Simulation summary

With HSE06, we obtain for the (011) surface of Mg2V2O7 [C2/c] (ending in 2 O over O, from the bulk band edges) an EA of 4.58 eV.
With r2SCAN, we obtain for a (021)-oriented surface of YTi2O5 [Pmmn, orthorhombic] (terminated by O (out of TiO), with O, Ti (out of TiO) and O beneath, from the bulk band edges) an EA of 4.62 eV.
Calculations on a (10-10)-oriented surface of BaSrFe4O8 [P-31m, trigonal] (Fe2O3-terminated, with Fe2O3 beneath, from the bulk band edges) with HSE06 yield an EA of 3.34 eV.
Calculations on the (210) surface of BaSeO4 [Pnma] (ending in O over O and 2 O, from the bulk band edges) with r2SCAN yield an EA of 3.22 eV.
Calculations on a (10-14)-oriented surface of CaBi2PdO6 [R3, rhombohedral] (O-terminated, with O, O and 2 Bi beneath, from the bulk band edges) with r2SCAN yield an EA of 4.60 eV.
Calculations on a (10-1)-oriented surface of SrAg2SiSe2S2 [C2, monoclinic] (Se-terminated, with S beneath, from the bulk band edges) with HSE06 yield an EA of 3.86 eV.
Calculations on the (001) surface of Ca2ZnAsN [P21/m] (ending in Ca over As, from the bulk band edges) with HSE06 yield an EA of 1.17 eV.
Calculations on a (01-12)-oriented surface of Zr2Ru3Sb2 [R3m, rhombohedral] (terminated by half a plane of Ru, with 2 Zr beneath, from the bulk band edges) with r2SCAN yield an EA of 2.61 eV.